Simulation summary

At the ωB97X-D3(BJ) level, the SiH₃F + H₂ → SiH₄ + HF TS (protolysis, gas phase) (singlet PES) shows a Si-F distance (breaking bond) of 1.95 Å, a Si-F Mayer bond order (breaking bond) of 0.51, a H-H distance (breaking bond) of 0.97 Å, a H-H Mayer bond order (breaking bond) of 0.44, a Si-H distance (forming bond) of 1.70 Å and a Si-H Mayer bond order (forming bond) of 0.50.

At the B3LYP-D4/C-PCM level, the first intermediate in the aqueous cleavage of the Si-F bond of Si(SiH3)3-F (a cluster model of silicon after a halogen's etch) by water (4 further explicit waters, in pure water, associative path; at this point: adduct) shows a Si-F distance (bond to the leaving group) of 1.717 Å, a Si-O distance (new bond) of 2.381 Å and an angle between the new bond and the bond to the leaving group of 178 degrees.

At the ωB97X-D3(BJ) level, the bimolecular gas-phase abstraction step GeH₃ + SiF₄ → GeH₃F + SiF₃ shows a Si-F distance (reacting bond in the first reactant) of 1.57 Å, a Si-F Mayer bond order (reacting bond in the first reactant) of 1.20 and a Hirshfeld charge on the Si in the first reactant of 0.69 e.

At the ωB97X-D3(BJ) level, the vapor-phase ligand metathesis of SiHCl₃ with SiF₄ giving SiHCl₂F and SiClF₃ shows a Si-F distance (new bond in the first product) of 1.59 Å, a Si-F Mayer bond order (new bond in the first product) of 1.15, a Hirshfeld charge on the Si in the first product of 0.43 e, a Si-Cl distance (new bond in the second product) of 2.00 Å, a Si-Cl Mayer bond order (new bond in the second product) of 1.28 and a Hirshfeld charge on the Si in the second product of 0.59 e.

At the ωB97X-D3(BJ) level, the first-order saddle point on the gas-phase ligand-exchange pathway from PtF₆ + SiH₂Cl₂ to PtClF₅ + SiH₂ClF (step 2 of the 2-step triplet mechanism) shows a Si-F distance (bond that the reaction forms) of 1.64 Å and a Si-F Mayer bond order (bond that the reaction forms) of 0.91.

According to ωB97X-D3(BJ), the gas-phase conversion of SiF₄ to SiF₃OC(CH₃)(O) via protonolysis by CH₃C(O)OH with release of HF has a Si-F distance (reacting bond in the first reactant) of 1.57 Å, a Si-F Mayer bond order (reacting bond in the first reactant) of 1.20, a Hirshfeld charge on the Si in the first reactant of 0.69 e, a H-O distance (reacting bond in the second reactant) of 0.97 Å and a H-O Mayer bond order (reacting bond in the second reactant) of 0.95.